{"formula": "trigonal Hf4MoSe5Te5", "sg": "P3m1, #156", "xc": "PET-MAD-S 1.6 (machine-learned potential)", "remark": "doubtful: it includes the strain energy of another functional's geometry", "formation energy [eV/atom]": -1.04}
{"formula": "monoclinic Ni5AgCu4Sb2", "sg": "Cm, #8", "xc": "SOGGA", "remark": "doubtful: it includes the strain energy of another functional's geometry", "formation energy [eV/atom]": -0.04}
{"formula": "rhombohedral SrCaLa2CoTe2O12", "sg": "R3, #146", "xc": "DFT (PBEsol)", "formation energy [eV/atom]": -2.22}
{"formula": "Cs4Se2TeS3", "sg": "Cc", "case": "P1 order with 62% unlike pairs", "xc": "AM05", "remark": "doubtful: it includes the strain energy of another functional's geometry", "formation energy [eV/atom]": -0.93}
{"formula": "hexagonal V3Al", "sg": "P63/mmc, #194", "xc": "MACE-MPA-0 (machine-learned potential)", "formation energy [eV/atom]": -0.10}
{"formula": "trigonal Li7Ag2", "sg": "P-31m, #162", "xc": "rSCAN", "remark": "doubtful: it includes the strain energy of another functional's geometry", "formation energy [eV/atom]": -0.08}
{"formula": "orthorhombic SrAg2GeS4", "sg": "Pmn21, #31", "xc": "HSE06 hybrid DFT", "formation energy [eV/atom]": -0.82}
{"formula": "rhombohedral LiCdSeH", "sg": "R-3m, #166", "xc": "DFT (PBEsol)", "formation energy [eV/atom]": -0.45}
{"formula": "Y3ZnGa2", "sg": "I4/mmm", "case": "I4/mmm order with 67% unlike pairs", "xc": "DFT (PBEsol)", "formation energy [eV/atom]": -0.57}
{"formula": "orthorhombic V2MoO8", "sg": "Cmm2, #35", "xc": "r2SCAN meta-GGA", "formation energy [eV/atom]": -2.32}
{"formula": "K2PbMnV2O8", "sg": "P-3m1", "xc": "LAK", "remark": "doubtful: it includes the strain energy of another functional's geometry", "formation energy [eV/atom]": -2.41}
{"formula": "hexagonal NbZrN2", "sg": "P-6m2, #187", "xc": "MS-PBEl", "formation energy [eV/atom]": -1.33}
{"formula": "tetragonal Ag5HCl4", "sg": "I4/mmm, #139", "xc": "PET-MAD-S 1.6 (machine-learned potential)", "formation energy [eV/atom]": -0.41}
{"formula": "FrKAgAuTe2", "sg": "P3m1", "xc": "LAK", "remark": "doubtful: it includes the strain energy of another functional's geometry", "formation energy [eV/atom]": -0.76}
{"formula": "orthorhombic Sc2TaN3O", "sg": "Immm, #71", "xc": "RPA@r²SCAN", "formation energy [eV/atom]": -1.57}
{"formula": "Hf2TaPdSi4", "sg": "Pmm2", "xc": "DFT (PBEsol)", "formation energy [eV/atom]": -0.44}